amorphous SiOCN with 11% H (modelled as Si40O40N18C10H14), one triplet O2 molecule, at one cell's bottleneck, in a ring of 8 Si, 1 C, 2 N and 5 O atoms, centred 2.12 Å from the nearest atom of the undisturbed glass, closest contact O to H 2.27 Å, at the transition state / r²SCAN+rVV10 (remark: the glass is a bond-switching model; the search can miss sites where the gas takes an electron or reacts) / q_Bader(molecule): -0.04 e / integrated spin density on the molecule divided by the free-molecule value: 0.99 / guest molecule bond length: 1.224 Å / maximum displacement d_max of any glass atom: 0.19 Å / strain energy stored in the glass: 0.06 eV
P-doped silica glass (PSG, atomic P/Si = 1/8, Si32P4O74 supercell), one Cl2 molecule, at one cell's bottleneck, in a ring of 9 Si, 1 P and 10 O atoms, centred 1.9 Å from the nearest atom of the undisturbed glass, closest contact Cl to O 2.76 Å, at the transition state / r²SCAN+rVV10 (remark: the glass is a bond-switching model) / q_Bader(molecule): 0.00 e / guest molecule bond length: 1.983 Å / maximum displacement d_max of any glass atom: 0.77 Å / strain energy stored in the glass: 0.88 eV
hydrogenated amorphous silicon carbide (a-SiC:H, 42 at.% H, Si40C44H60 cell), one CO2 molecule, at one cell's lowest site, centred 2.25 Å from the nearest atom of the undisturbed glass, closest contact O to H 2.35 Å, at rest / r²SCAN+rVV10 (remark: the glass is a bond-switching model; for the intact gas, which may also react with the glass) / q_Bader(molecule): -0.06 e / bond length (maximum over the molecule's bonds): 1.170 Å / maximum displacement d_max of any glass atom: 0.12 Å / strain energy stored in the glass: 0.06 eV
hydrogenated amorphous carbon (a-C:H) with 36% H (modelled as C96H54), one HF molecule, at one cell's bottleneck, in a ring of 24 C atoms, centred 1.69 Å from the nearest atom of the undisturbed glass, closest contact H to C 1.76 Å, at the transition state / r²SCAN+rVV10 (remark: the glass is a bond-switching model) / q_Bader(molecule): -0.10 e / guest molecule bond length: 0.963 Å / maximum displacement d_max of any glass atom: 0.39 Å / strain energy stored in the glass: 0.17 eV
hydrogenated a-SiCN containing 21 atom % H (Si46N32C26H28 supercell), one CO molecule, at one cell's lowest site, centred 2.65 Å from the nearest atom of the undisturbed glass, closest contact C to H 2.53 Å, at rest / r²SCAN+rVV10 (remark: the glass is a bond-switching model; for the intact gas, which may also react with the glass) / q_Bader(molecule): -0.01 e / guest molecule bond length: 1.136 Å / maximum displacement d_max of any glass atom: 0.10 Å / strain energy stored in the glass: 0.01 eV
amorphous Si2N2O, one triplet O2 molecule, at one cell's lowest site, centred 2.31 Å from the nearest atom of the undisturbed glass, closest contact O to O 2.48 Å, at rest / r²SCAN+rVV10 (remark: a learned potential made the glass; the search can miss sites where the gas takes an electron or reacts) / q_Bader(molecule): -0.09 e / integrated spin density on the molecule divided by the free-molecule value: 0.96 / guest molecule bond length: 1.226 Å / maximum displacement d_max of any glass atom: 0.19 Å / strain energy stored in the glass: 0.17 eV
ordinary-density a-SiO2 constructed with a bond-switching algorithm, one NH3 molecule, at one cell's lowest site, centred 2.36 Å from the nearest atom of the undisturbed glass, closest contact N to Si 2.00 Å, at rest / r²SCAN+rVV10 (remark: the glass is a bond-switching model) / q_Bader(molecule): 0.05 e / bond length (maximum over the molecule's bonds): 1.022 Å / maximum displacement d_max of any glass atom: 0.35 Å / strain energy stored in the glass: 1.08 eV
organosilicate glass (SiCOH) with CH2 as a quarter of its bridges (modelled as Si32C16O48H32), one NH3 molecule, at one cell's lowest site, centred 2.08 Å from the nearest atom of the undisturbed glass, closest contact H to H 2.28 Å, at rest / r²SCAN+rVV10 (remark: the glass is a bond-switching model) / q_Bader(molecule): 0.01 e / bond length (maximum over the molecule's bonds): 1.021 Å / maximum displacement d_max of any glass atom: 0.50 Å / strain energy stored in the glass: 0.04 eV
Si42C10O64 model of amorphous silicon oxycarbide containing 9 at.% carbon and no hydrogen, one HF molecule, at one cell's bottleneck, in a ring of 7 Si and 7 O atoms, centred 2.3 Å from the nearest atom of the undisturbed glass, closest contact H to O 1.57 Å, at the transition state / r²SCAN+rVV10 (remark: the glass is a bond-switching model; for the intact gas, which may also react with the glass) / q_Bader(molecule): -0.05 e / guest molecule bond length: 0.955 Å / maximum displacement d_max of any glass atom: 0.21 Å / strain energy stored in the glass: 0.16 eV
porous organosilicate glass (SiCOH) with two methyl groups to three Si (modelled as Si27C18O45H54), one CO molecule, at one cell's bottleneck, centred 3.02 Å from the nearest atom of the undisturbed glass, closest contact O to H 2.97 Å, at the transition state / r²SCAN+rVV10 (remark: the glass is a bond-switching model; a lower path may be missing; the top is approximate, as no saddle converged) / q_Bader(molecule): 0.00 e / guest molecule bond length: 1.136 Å / maximum displacement d_max of any glass atom: 0.10 Å / strain energy stored in the glass: 0.00 eV
OSG network (SiCOH) of composition Si22C22O33H66 with as many CH3 groups as silicon atoms, one CH4 molecule, at one cell's bottleneck, centred 1.67 Å from the nearest atom of the undisturbed glass, closest contact H to H 2.10 Å, at the transition state / r²SCAN+rVV10 (remark: the glass is a bond-switching model) / q_Bader(molecule): 0.01 e / bond length (maximum over the molecule's bonds): 1.092 Å / maximum displacement d_max of any glass atom: 1.30 Å / strain energy stored in the glass: 0.37 eV
glassy Nb2O5, one H2 molecule, at one cell's bottleneck, in a ring of 5 Nb and 5 O atoms, centred 2.12 Å from the nearest atom of the undisturbed glass, closest contact H to O 2.22 Å, at the transition state / r²SCAN+rVV10 (remark: a learned potential made the glass) / q_Bader(molecule): 0.01 e / guest molecule bond length: 0.738 Å / maximum displacement d_max of any glass atom: 0.22 Å / strain energy stored in the glass: 0.11 eV
7 at.% F-doped silica glass (SiOF) modeled as Si36F8O68, one triplet O2 molecule, at one cell's lowest site, centred 3 Å from the nearest atom of the undisturbed glass, closest contact O to O 3.08 Å, at rest / r²SCAN+rVV10 (remark: the glass is a bond-switching model; the search can miss sites where the gas takes an electron or reacts) / q_Bader(molecule): -0.01 e / integrated spin density on the molecule divided by the free-molecule value: 0.99 / guest molecule bond length: 1.225 Å / maximum displacement d_max of any glass atom: 0.15 Å / strain energy stored in the glass: 0.00 eV
glassy Zr2Al2O7, one H2O molecule, at one cell's lowest site, centred 1.93 Å from the nearest atom of the undisturbed glass, closest contact H to O 1.76 Å, at rest / r²SCAN+rVV10 (remark: a learned potential made the glass; for the intact gas, which may also react with the glass) / q_Bader(molecule): -0.04 e / bond length (maximum over the molecule's bonds): 1.005 Å / maximum displacement d_max of any glass atom: 0.55 Å / strain energy stored in the glass: 0.84 eV
glassy Ta3N5, one H2O molecule, at one cell's lowest site, centred 2.36 Å from the nearest atom of the undisturbed glass, closest contact H to N 1.85 Å, at rest / r²SCAN+rVV10 (remark: a learned potential made the glass; bonds of the glass change; for the intact gas, which may also react with the glass) / q_Bader(molecule): -0.04 e / bond length (maximum over the molecule's bonds): 0.999 Å / maximum displacement d_max of any glass atom: 0.39 Å / strain energy stored in the glass: 0.59 eV
hydrogenated a-SiCN containing 39 atom % H (Si36N22C28H54 supercell), one Cl2 molecule, at one cell's lowest site, centred 2.8 Å from the nearest atom of the undisturbed glass, closest contact Cl to N 2.21 Å, at rest / r²SCAN+rVV10 (remark: the glass is a bond-switching model; for the intact gas, which may also react with the glass; the gas is partly an ion, which semilocal DFT favours) / q_Bader(molecule): -0.37 e / guest molecule bond length: 2.203 Å / maximum displacement d_max of any glass atom: 0.19 Å / strain energy stored in the glass: 0.17 eV
amorphous SiO2 with one OH group to six Si (modelled as Si36O75H6), one H2O molecule, at one cell's lowest site, centred 2.41 Å from the nearest atom of the undisturbed glass, closest contact O to H 1.65 Å, at rest / r²SCAN+rVV10 (remark: the glass is a bond-switching model) / q_Bader(molecule): 0.02 e / bond length (maximum over the molecule's bonds): 0.979 Å / maximum displacement d_max of any glass atom: 1.03 Å / strain energy stored in the glass: 0.13 eV
trigonally bonded (sp²) a-BN, one N2 molecule, at one cell's bottleneck, in a ring of 8 B and 8 N atoms, centred 2.1 Å from the nearest atom of the undisturbed glass, closest contact N to B 1.97 Å, at the transition state / r²SCAN+rVV10 (remark: the glass is a bond-switching model; for the intact gas, which may also react with the glass) / q_Bader(molecule): -0.15 e / guest molecule bond length: 1.121 Å / maximum displacement d_max of any glass atom: 0.34 Å / strain energy stored in the glass: 0.60 eV
amorphous SiBCN (hydrogen content 8 at.%, cell composition Si28B24N54C8H10), one CO2 molecule, at one cell's lowest site, centred 2.78 Å from the nearest atom of the undisturbed glass, closest contact O to H 2.20 Å, at rest / r²SCAN+rVV10 (remark: the glass is a bond-switching model; for the intact gas, which may also react with the glass) / q_Bader(molecule): -0.07 e / bond length (maximum over the molecule's bonds): 1.171 Å / maximum displacement d_max of any glass atom: 0.18 Å / strain energy stored in the glass: 0.01 eV
BPSG (Si28B6P4O75 model, Si:B:P = 14:3:2), one NO molecule, at one cell's lowest site, centred 3.02 Å from the nearest atom of the undisturbed glass, closest contact N to O 2.90 Å, at rest / r²SCAN+rVV10 (remark: the glass is a bond-switching model; the search can miss sites where the gas takes an electron or reacts) / q_Bader(molecule): -0.01 e / integrated spin density on the molecule divided by the free-molecule value: 0.97 / guest molecule bond length: 1.166 Å / maximum displacement d_max of any glass atom: 0.05 Å / strain energy stored in the glass: 0.00 eV
glassy Ta2O5, one N2 molecule, at one cell's lowest site, centred 2.55 Å from the nearest atom of the undisturbed glass, closest contact N to Ta 2.50 Å, at rest / r²SCAN+rVV10 (remark: a learned potential made the glass) / q_Bader(molecule): -0.03 e / guest molecule bond length: 1.111 Å / maximum displacement d_max of any glass atom: 0.17 Å / strain energy stored in the glass: 0.20 eV
glassy Si4O5N2, one NH3 molecule, at one cell's lowest site, centred 2.4 Å from the nearest atom of the undisturbed glass, closest contact N to Si 2.04 Å, at rest / r²SCAN+rVV10 (remark: a learned potential made the glass) / q_Bader(molecule): 0.05 e / bond length (maximum over the molecule's bonds): 1.024 Å / maximum displacement d_max of any glass atom: 0.30 Å / strain energy stored in the glass: 0.99 eV
glassy HfSiO4, one H2O molecule, at one cell's bottleneck, in a ring of 2 Hf, 5 Si and 7 O atoms, centred 1.82 Å from the nearest atom of the undisturbed glass, closest contact H to O 1.77 Å, at the transition state / r²SCAN+rVV10 (remark: a learned potential made the glass; for the intact gas, which may also react with the glass) / q_Bader(molecule): 0.00 e / bond length (maximum over the molecule's bonds): 0.977 Å / maximum displacement d_max of any glass atom: 0.77 Å / strain energy stored in the glass: 0.58 eV
amorphous SiN:H network in which H makes up 20% of the atoms (Si44N62H26 cell), one NH3 molecule, at one cell's lowest site, centred 2.24 Å from the nearest atom of the undisturbed glass, closest contact N to Si 1.83 Å, at rest / r²SCAN+rVV10 (remark: the glass is a bond-switching model; bonds of the glass change; for the intact gas, which may also react with the glass) / q_Bader(molecule): -0.03 e / bond length (maximum over the molecule's bonds): 1.030 Å / maximum displacement d_max of any glass atom: 0.86 Å / strain energy stored in the glass: 1.63 eV
amorphous InGaZnO4, one H2O molecule, at one cell's lowest site, centred 2.33 Å from the nearest atom of the undisturbed glass, closest contact H to O 1.48 Å, at rest / r²SCAN+rVV10 (remark: a learned potential made the glass; bonds of the glass change; for the intact gas, which may also react with the glass) / q_Bader(molecule): -0.03 e / bond length (maximum over the molecule's bonds): 1.041 Å / maximum displacement d_max of any glass atom: 0.41 Å / strain energy stored in the glass: 0.63 eV
carbon-doped oxide (SiCOH) with one CH3 for every three Si (amorphous Si30C10O55H30 model), one HF molecule, at one cell's lowest site, centred 2.65 Å from the nearest atom of the undisturbed glass, closest contact H to O 1.70 Å, at rest / r²SCAN+rVV10 (remark: the glass is a bond-switching model) / q_Bader(molecule): -0.04 e / guest molecule bond length: 0.952 Å / maximum displacement d_max of any glass atom: 0.23 Å / strain energy stored in the glass: 0.05 eV
amorphous HfO2, one H2 molecule, at one cell's bottleneck, in a ring of 4 Hf and 4 O atoms, centred 1.28 Å from the nearest atom of the undisturbed glass, closest contact H to O 1.48 Å, at the transition state / r²SCAN+rVV10 (remark: a learned potential made the glass; bonds of the glass change; for the intact gas, which may also react with the glass) / q_Bader(molecule): -0.04 e / guest molecule bond length: 0.773 Å / maximum displacement d_max of any glass atom: 0.74 Å / strain energy stored in the glass: 1.16 eV
glassy ZrO2, one N2 molecule, at one cell's lowest site, centred 2.06 Å from the nearest atom of the undisturbed glass, closest contact N to O 2.41 Å, at rest / r²SCAN+rVV10 (remark: a learned potential made the glass; bonds of the glass change; for the intact gas, which may also react with the glass) / q_Bader(molecule): -0.12 e / guest molecule bond length: 1.114 Å / maximum displacement d_max of any glass atom: 0.63 Å / strain energy stored in the glass: 0.57 eV
amorphous MgSiO3, one H2 molecule, at one cell's bottleneck, in a ring of 1 Mg, 4 Si and 5 O atoms, centred 1.74 Å from the nearest atom of the undisturbed glass, closest contact H to O 2.10 Å, at the transition state / r²SCAN+rVV10 (remark: a learned potential made the glass) / q_Bader(molecule): -0.03 e / guest molecule bond length: 0.736 Å / maximum displacement d_max of any glass atom: 0.49 Å / strain energy stored in the glass: 0.46 eV